| Compound | Symmetry | System | Method | Remark | m_e* [m_0] |
|---|---|---|---|---|---|
| tetragonal O2 Sn1 Zn1 | P4mm, no. 99 | at 1 GPa | r²SCAN+rVV10 | - | 0.48 |
| orthorhombic Hf1 O6 Si2 | C222, no. 21 | - | rSCAN | - | 0.56 |
| tetragonal Al1 N4 Sc2 Y1 | I-4m2, no. 119 | +1.5% biaxial strain in the (001) plane | revPBE | - | 0.25 |
| trigonal Br1 Cl2 K3 | P-3m1, no. 164 | - | PBE | - | 0.38 |
| trigonal Ge1 Si3 | P3m1, no. 156 | - | PBEsol | doubtful: the gap is so narrow that the bands may be inverted | 0.27 |
| CdHgZn3S5 | R3m | -2.25% biaxial strain in the (11-20) plane, other dimensions held | PBEsol | - | 0.13 |
| orthorhombic YAlO3 (yttrium orthoaluminate) | Imma, no. 74 | - | r2SCAN | - | 0.78 |
| tetragonal MgSnN2 (magnesium tin nitride) | P-4m2, no. 115 | - | PBE | - | 0.11 |
| orthorhombic As1 Au2 Na4 Sb1 | Amm2, no. 38 | - | GLLB-SC | doubtful | 0.24 |
| SnSe (tin(II) selenide) | - | 2D sheet, +1% biaxial strain in its plane | PBEsol | doubtful | 0.14 |
| trigonal La3 O6 Y1 | P3m1, no. 156 | -1% uniaxial strain along [1-100] | revPBE | doubtful | 1.71 |
| InAlSb2 | P-4m2 | +2% biaxial strain in the (110) plane | PBEsol | doubtful: the gap is so narrow that the bands may be inverted | 0.03 |
| monoclinic Ge1 Pb5 S4 Se2 | C2/m, no. 12 | - | PBE | doubtful | 0.14 |
| monoclinic O10 Sb1 Ta3 | Pm, no. 6 | - | SCAN | - | 0.60 |
| TaNO | C2/m | +1.6% uniaxial strain along [100] | PBEsol | doubtful | 0.80 |
| rhombohedral Ca1 Co2 O6 Zr1 | R32, no. 155 | - | PBEsol | doubtful: the gap is so narrow that the bands may be inverted | 3.08 |